DFT results

Compound & Case & Method & Remark & Shortest lattice parameter of the pseudocubic cell [Å] & Length of the middle pseudocubic axis [Å] & Longest pseudocubic axis [Å] \\
\hline
tetragonal (P42/nmc) ZrO$_{2}$:Sc,Cl with Sc at a cation-site fraction of 3.12% and Cl at an anion-site fraction of 1.56% & stress-free, one quasi-random Zr31ScO63Cl cell & DFT (r2SCAN) & not checked against measurements; the tetragonal cell is distorted, and is tetragonal only on average; the atoms moved further after the cell was relaxed, which leaves some stress & 5.116 & 5.116 & 5.276 \\
polar orthorhombic (Pca21) HfO2 & clamped to the polar phase's (111) plane at 0% biaxial strain, in its own lowest orientation & DFT (r2SCAN) & not checked against measurements & 5.030 & 5.059 & 5.247 \\
non-polar orthorhombic (Pbcn) HfO2 with N on 9.38% of the anion sites and compensating vacancies on 4.69% of the O sites & stress-free, Hf32O55N6 cell & DFT (PBEsol) & not checked against measurements & 4.988 & 5.218 & 5.647 \\
tetragonal (P42/nmc) phase of Hf$_{0.5}$Zr$_{0.5}$O$_{2}$ doped with Lu on 6.25% of cation sites, with 1.56% of the O sites vacant for charge compensation & clamped to the polar phase's (111) plane at 0% biaxial strain, in its own lowest orientation, one quasi-random Hf15Zr15Lu2O63 cell & DFT (PBEsol) & not checked against measurements & 5.065 & 5.075 & 5.166 \\
monoclinic (P21/c) Hf0.5Zr0.5O2 with N on 9.38% of the anion sites and compensating vacancies on 4.69% of the O sites & stress-free, one quasi-random Hf16Zr16O55N6 cell & DFT (LDA) & not checked against measurements & 5.112 & 5.128 & 5.246 \\
In-Nb co-doped m-HfO$_{2}$ (P21/c), 12.5 cat% In and 12.5 cat% Nb & stress-free, one quasi-random Hf24In4Nb4O64 cell & DFT (PBEsol) & not checked against measurements & 5.093 & 5.173 & 5.271 \\
O-deficient, Gd-doped monoclinic ZrO$_{2}$ (P21/c), 6.25% of cation sites holding Gd and 1.56% of O sites empty for charge neutrality & clamped to the polar phase's (001) plane at +2% biaxial strain, in its own lowest orientation, one quasi-random Zr30Gd2O63 cell & r²SCAN+rVV10 & not checked against measurements & 5.186 & 5.190 & 5.382 \\
O-deficient, Ca-doped monoclinic HfO$_{2}$ (P21/c), 3.12% of cation sites holding Ca and 1.56% of O sites empty for charge neutrality & clamped to the polar phase's (001) plane at -1% biaxial strain, in its own lowest orientation, one quasi-random Hf31CaO63 cell & DFT (r2SCAN) & not checked against measurements & 4.983 & 5.198 & 5.329 \\
tetragonal P42/nmc phase of ZrO$_{2}$ with Al (3.12% of cation sites) and Gd (3.12% of cation sites), charge-balanced by vacancies on 1.56% of the O sublattice & stress-free, one quasi-random Zr30AlGdO63 cell & DFT (LDA) & not checked against measurements & 5.035 & 5.039 & 5.104 \\
orthorhombic antipolar ZrO$_{2}$ (space group No. 61, Pbca) containing titanium on 6.25% of its cation sites & stress-free, one quasi-random Zr30Ti2O64 cell & DFT (LDA) & not checked against measurements & 4.965 & 5.014 & 5.193 \\
tetragonal P42/nmc phase of HfO$_{2}$ with Gd (6.25% of cation sites) and Si (3.12% of cation sites), charge-balanced by vacancies on 1.56% of the O sublattice & stress-free, one quasi-random Hf29Gd2SiO63 cell & hybrid DFT (HSE06) & not checked against measurements; the tetragonal cell is distorted, and is tetragonal only on average & 5.091 & 5.111 & 5.162 \\
tetragonal (P42/nmc) ZrO2 with Sn on 37.5% of the cation sites & stress-free, one quasi-random Zr20Sn12O64 cell & hybrid DFT (HSE06) & not checked against measurements; the tetragonal cell is distorted, and is tetragonal only on average & 5.068 & 5.072 & 5.412 \\
antipolar o-ZrO$_{2}$ (Pbca) containing 3.12% Gd and 3.12% Sc on a cation basis plus compensating V_O on 1.56% of the O sublattice & stress-free, one quasi-random Zr30GdScO63 cell & DFT (r2SCAN) & not checked against measurements & 5.053 & 5.118 & 5.273 \\
non-polar orthorhombic (Pbcn) HfO2 with Si on 6.25% of the cation sites & clamped to the polar phase's (111) plane at +1% biaxial strain, in its own lowest orientation, one quasi-random Hf30Si2O64 cell & DFT (r2SCAN) & not checked against measurements & 4.949 & 5.127 & 5.537 \\
O-deficient, Nd-doped monoclinic Hf$_{0.5}$Zr$_{0.5}$O$_{2}$ (P21/c), 18.8% of cation sites holding Nd and 4.69% of O sites empty for charge neutrality & stress-free, one quasi-random Hf13Zr13Nd6O61 cell & DFT (r2SCAN) & not checked against measurements; a more distorted form of the stress-free monoclinic phase is lower & 5.242 & 5.250 & 5.383 \\
antipolar orthorhombic Pbca HfO$_{2}$ with a bismuth cation fraction of 6.25% and a compensating oxygen-vacancy concentration of 1.56% of O sites & stress-free, one quasi-random Hf30Bi2O63 cell & DFT (LDA) & not checked against measurements & 4.964 & 5.036 & 5.205 \\
nonpolar orthorhombic Pbcn polymorph of HfO$_{2}$ at an Ba cation fraction of 3.12% and a compensating O-vacancy site fraction of 1.56% & clamped to the polar phase's (001) plane at -3% biaxial strain, in its own lowest orientation, one quasi-random Hf31BaO63 cell & r²SCAN+rVV10 & not checked against measurements & 4.869 & 5.095 & 5.787 \\
O-deficient, Mg-doped monoclinic Hf$_{0.5}$Zr$_{0.5}$O$_{2}$ (P21/c), 6.25% of cation sites holding Mg and 3.12% of O sites empty for charge neutrality & clamped to the polar phase's (111) plane at 0% biaxial strain, in its own lowest orientation, one quasi-random Hf15Zr15Mg2O62 cell & DFT (r2SCAN) & not checked against measurements; the monoclinic phase is strongly distorted & 5.082 & 5.174 & 5.376 \\
strontium-doped ZrO$_{2}$ in the polar Pca2_1 phase, Sr on 3.12% of cation sites with compensating V_O on 1.56% of O sites & clamped to the polar phase's (001) plane at +1% biaxial strain, in its own lowest orientation, one quasi-random Zr31SrO63 cell & r²SCAN+rVV10 & not checked against measurements & 5.044 & 5.117 & 5.334 \\
tetragonal (P42/nmc) Hf0.5Zr0.5O2 with Ca on 6.25% of the cation sites and W on 6.25% of the cation sites & stress-free, one quasi-random Hf14Zr14Ca2W2O64 cell & DFT (r2SCAN) & not checked against measurements; the tetragonal cell is distorted, and is tetragonal only on average & 5.094 & 5.096 & 5.268 \\
Hf$_{0.5}$Zr$_{0.5}$O$_{2}$, polar orthorhombic phase (Pca21) & clamped to the polar phase's (001) plane at -2% biaxial strain, in its own lowest orientation, one quasi-random Hf16Zr16O64 cell & DFT (PBEsol) & not checked against measurements & 4.934 & 5.137 & 5.259 \\
t-phase HfO$_{2}$ (space group P42/nmc) with 3.12 cation% Ca and 6.25 cation% Nb & stress-free, one quasi-random Hf29Nb2CaO64 cell & DFT (r2SCAN) & not checked against measurements; the tetragonal cell is distorted, and is tetragonal only on average & 5.083 & 5.089 & 5.163 \\
tetragonal P42/nmc phase of Hf$_{0.5}$Zr$_{0.5}$O$_{2}$ with La (12.5% of cation sites) and Ti (6.25% of cation sites), charge-balanced by vacancies on 3.12% of the O sublattice & stress-free, one quasi-random Hf13Zr13La4Ti2O62 cell & DFT (r2SCAN) & not checked against measurements; the tetragonal cell is distorted, and is tetragonal only on average & 5.147 & 5.166 & 5.223 \\
monoclinic (P21/c) HfO$_{2}$ with V on 6.25% of cation sites and N on 3.12% of anion sites & stress-free, one quasi-random Hf30V2O62N2 cell & hybrid DFT (HSE06) & not checked against measurements & 5.124 & 5.144 & 5.302 \\
La-doped tetragonal ZrO$_{2}$ (P42/nmc, 6.25% cation substitution, 1.56% of O sites vacant for charge compensation) with dopants sequentially filling adjacent cation planes perpendicular to the b axis of the polar phase & stress-free, Zr30La2O63 cell & hybrid DFT (HSE06) & not checked against measurements; the tetragonal cell is distorted, and is tetragonal only on average & 5.119 & 5.126 & 5.207 \\
orthorhombic antipolar ZrO$_{2}$ (space group No. 61, Pbca) containing tellurium on 12.5% of its cation sites & stress-free, one quasi-random Zr28Te4O64 cell & DFT (r2SCAN) & not checked against measurements & 5.094 & 5.130 & 5.309 \\
tetragonal (P42/nmc) ZrO2 with Y on 6.25% of the cation sites and compensating vacancies on 1.56% of the O sites & clamped to the polar phase's (111) plane at +2% biaxial strain, in its own lowest orientation, one quasi-random Zr30Y2O63 cell & DFT (LDA) & not checked against measurements & 5.080 & 5.092 & 5.165 \\
polar orthorhombic (Pca21) Hf0.5Zr0.5O2 with Y on 6.25% of the cation sites and compensating vacancies on 1.56% of the O sites & clamped to the polar phase's (111) plane at -2% biaxial strain, in its own lowest orientation, one quasi-random Hf15Zr15Y2O63 cell & DFT (r2SCAN) & not checked against measurements & 5.046 & 5.077 & 5.226 \\
monoclinic (P21/c) ZrO2 with Ca on 6.25% of the cation sites and compensating vacancies on 3.12% of the O sites & stress-free, one quasi-random Zr30Ca2O62 cell & DFT (LDA) & not checked against measurements & 5.119 & 5.155 & 5.276 \\
monoclinic (P21/c) HfO2 with Mg on 6.25% of the cation sites and compensating vacancies on 3.12% of the O sites & clamped to the polar phase's (001) plane at +2% biaxial strain, in its own lowest orientation, one quasi-random Hf30Mg2O62 cell & DFT (PBEsol) & not checked against measurements & 5.107 & 5.123 & 5.307 \\
antipolar orthorhombic (Pbca) Hf0.5Zr0.5O2 with Ca on 3.12% of the cation sites and compensating vacancies on 1.56% of the O sites & clamped to the polar phase's (111) plane at +3% biaxial strain, in its own lowest orientation, one quasi-random Zr16Hf15CaO63 cell & DFT (r2SCAN) & not checked against measurements & 5.117 & 5.154 & 5.327 \\
tetragonal (P42/nmc) phase of Hf$_{0.5}$Zr$_{0.5}$O$_{2}$ doped with La on 6.25% of cation sites, with 1.56% of the O sites vacant for charge compensation & clamped to the polar phase's (001) plane at -1% biaxial strain, in its own lowest orientation, one quasi-random Hf15Zr15La2O63 cell & DFT (LDA) & not checked against measurements & 4.972 & 5.077 & 5.173 \\